Within r2SCAN, HfAuAl in F-43m (+1% biaxial strain in the (001) plane, other dimensions held) is found to have a mean distance to the nearest neighbour of 2.719 Å, a shortest distance from Al to its first shell of neighbours of 2.719 Å and a longest distance from Al to its first shell of neighbours of 2.719 Å. tetragonal scheelite bismuth orthovanadate (ε_biax = +3% in the (110) plane, all other strains zero) was studied in r2SCAN, where its mean distance to the nearest neighbour equals 1.831 Å and its longest distance from V to its first shell of neighbours equals 1.790 Å. ScMnPt2 in I4/mmm (on the lattice of TiMnPt2) was studied in r2SCAN, where its mean distance to the nearest neighbour equals 2.741 Å and its mean distance from the Sc site to its 12 nearest neighbours equals 2.767 Å. Within r2SCAN, zinc-blende magnesium selenide in F-43m (shear strain of +2.4% between the [001] and [110] directions) is found to have a mean distance to the nearest neighbour of 2.565 Å, a shortest distance from Se to its first shell of neighbours of 2.565 Å and a longest distance from Se to its first shell of neighbours of 2.579 Å. B5N4P in I-4 (+2.4% [001] uniaxial strain, lateral dimensions fixed) was studied in r2SCAN, where its mean distance to the nearest neighbour equals 1.628 Å, its shortest distance from B to its first shell of neighbours equals 1.598 Å and its longest distance from B to its first shell of neighbours equals 1.853 Å. Within r2SCAN, LaGaSi2 in P-3m1 (using the LaAlSi2 cell parameters) is found to have a mean distance to the nearest neighbour of 2.631 Å and a mean distance from the Ga site to its 4 nearest neighbours of 2.503 Å. strontium nitride hydride in P-3m1 (using the Ba2NH cell parameters) was studied in r2SCAN, where its mean distance to the nearest neighbour equals 2.758 Å and its mean distance from the Sr site to its 6 nearest neighbours equals 2.863 Å. Ba2AuN in R-3m (on the lattice of Sr2AuN) was studied in HSE06, where its mean distance to the nearest neighbour equals 2.810 Å and its mean distance from the Ba site to its 3 nearest neighbours equals 2.669 Å. molybdic oxide-II (ε_biax = +4.5% in the (001) plane, all other strains zero) was studied in r2SCAN+rVV10, where its mean distance to the nearest neighbour equals 1.767 Å, its shortest distance from O to its first shell of neighbours equals 1.672 Å and its longest distance from O to its first shell of neighbours equals 2.003 Å. Within r2SCAN, YAuC2 in Amm2 (using the YRhC2 cell parameters) is found to have a mean distance to the nearest neighbour of 1.878 Å and a mean distance from the Au site to its 4 nearest neighbours of 2.094 Å. Within r2SCAN, WAl in P-6m2 (using the TiAl cell parameters) is found to have a mean distance to the nearest neighbour of 2.846 Å and a mean distance from the W site to its 12 nearest neighbours of 2.858 Å. A15 trivanadium silicide in Pm-3n was studied in r2SCAN (remark: doubtful: the cell's symmetry or starting geometry may have kept it from a lower structure), where its mean distance to the nearest neighbour equals 2.408 Å, its shortest distance from Si to its first shell of neighbours equals 2.615 Å and its longest distance from Si to its first shell of neighbours equals 2.615 Å.